Simulation summary

Q: What does HSE06-D3(BJ)//r2SCAN+rVV10 give for the etch step (*O)2Si(CH3)2 + HF(g) + NH3(g) → (*O)SiF(CH3)2 + *OH + NH3(g) (HF breaking the Si-O back bond, with NH3 as the proton's relay) on amorphous SiO2 with 4.1 Si-CH3 per nm² (at the Si that starts bonded to O at 1.64, O at 1.65, C at 1.84 and C at 1.85 Å, whose 1.64 Å bond breaks, 1.45 nm² cell) (remark: may include the release of crowding strain; one patch of a glass that a learned potential made; one site of one small amorphous model)?
A: The theoretical gap between the highest occupied and lowest unoccupied levels of the thin slab, surface states included, after the step and loss of any gaseous product is 7.27 eV, the position of the slab's highest occupied electronic level after the step and loss of any gaseous product (vacuum level set to zero) is -8.16 eV and the position of the slab's lowest empty electronic level after the step and loss of any gaseous product (vacuum level set to zero) is -0.88 eV.

Task: estimate the HSE06-D3(BJ)//r2SCAN+rVV10 result for the etch step (*N)2(*NH)Si(SH) + HF(g) → (*N)2SiF(SH) + *NH2 (HF breaking the Si-N back bond (to *NH)) on NH2/NH-terminated β-Si3N4(0001) (6.0 NH2/nm², 6.0 NH/nm²) (1.50 nm² cell).
Answer: theoretical electronic band gap of the thin slab prior to the step, with surface states included 4.36 eV, vacuum-referenced highest occupied eigenvalue of the slab prior to the step -5.16 eV, LUMO level of the slab before the etch step (E_vac = 0) -0.80 eV and theoretical electronic band gap of the product-adsorbed thin slab, with surface states included 4.48 eV

Q: What does HSE06-D3(BJ)//r2SCAN+rVV10 give for the reaction GeH3SiH3(g) + H* → SiH3* + GeH4(g) (exchange with a surface group; the molecule's Si atom gives one of its own H atoms to the leaving group, and takes the surface's) at a surface Si atom on Si(110):H (1.25 nm² cell) (remark: its k-points omit Γ, so the gap may be too wide)?
A: The theoretical thin-slab band gap with surface states for the starting surface is 2.51 eV, the position of the slab's highest filled level on the vacuum scale prior to the reaction step is -5.53 eV, the vacuum-aligned lowest empty level of the slab before the surface reaction is -3.02 eV, the theoretical thin-slab band gap including surface states at the transition state is 2.51 eV, the theoretical E_gap (thin slab, incl. surface states, after reaction, any gas product removed) is 2.49 eV and the ε_HOMO of the product slab relative to the vacuum level after removal of any volatile product is -5.55 eV.